* CsHgInBr6 (space group P312): DFT-LDA V/N 37.1 A^3/atom
* K2NaBi (space group P63/mmc): HSE06 hybrid DFT V/N 39.8 A^3/atom